crystal, symmetry, system, functional, remark, result
bare bixbyite In2O3(111), -, "surface In atom (bonded to 5 O, and to F of the adsorbate; 1.0 Å below the adsorbate-free surface's top heavy atom; one of 4 alike) beside reacted NF3 (split into NO (with O from the slab, on O) and 3 × F (on In)), coverage 0.56 per nm²", r²SCAN on r²SCAN+rVV10 geometries, other products may be lower, net Bader charge of the indium atom in the ground state 1.97 e; q_Bader(In) with the core hole (hole charge included) 2.40 e; range (max − min) of In 3d5/2 shifts over like atoms in the initial-state approximation 0.47 eV
indium in place of an zirconium atom in amorphous Cu50Zr50, -, site-averaged, r2SCAN meta-GGA, a learned potential made the glass, Bader charge on the In atom -0.31 e; volume of the Bader basin of In 21.6 Å^3; magnetic moment on In 0 μ_B; shortest In–X distance (X = any atom) 2.71 Å
one In atom on defective free-standing monolayer 1H-MoS2 (a single V_S in the upper face) under 6% biaxial tension, -, "as adsorbed, incident from above", r²SCAN+rVV10, -, Bader charge on the In atom 0.49 e; m_Hirshfeld(In) 0.66 μ_B; total spin moment M_tot 3 μ_B; shortest In–Mo distance d_min 3.07 Å
zinc-blende InP, F-43m, "N on P's site next to P on In's site, charge 0, atom: In with 1 N at 2.12 Å and 3 P at 2.58 to 2.61 Å, 2.1 Å from the defect", r2SCAN meta-GGA, -, net Bader charge on In in the ground state 1.00 e; Bader charge difference Δq of In (defective minus pristine crystal) 0.18 e
additional indium atom in the amorphous W4N matrix, -, "seeded in the largest open-volume sites and relaxed, site-averaged", r2SCAN meta-GGA, a learned potential made the glass, Bader charge of In at rest 0.15 e; volume enclosed by the zero-flux surfaces around In at its equilibrium site 16.5 Å^3; magnetic moment on In at its relaxed site 0 μ_B; shortest interatomic distance from In after relaxation 2.52 Å
m-HfO2, -, "indium–indium defect pair (In_Hf–In_Hf), charge 0, atom: In with 7 O at 2.09 to 2.42 Å, part of the defect", r2SCAN meta-GGA, -, net Bader charge on In in the ground state 2.00 e
additional indium atom in the amorphous LaAlO3 matrix, -, "net charge 0, mean of per-cell minimum-energy sites", r2SCAN meta-GGA, a learned potential made the glass; charge or spin leaves the guest in some cells, Bader charge on the In atom 0.51 e; total spin moment M_tot 1 μ_B
Ta5N6, P6_3/mcm, In_i diffusion, r2SCAN meta-GGA, -, Bader charge on In at the saddle point 1.51 e; In magnetic moment at the saddle point 0 μ_B; saddle-point relaxation volume 21.0 Å^3; d_min(In-N) at the TS 2.13 Å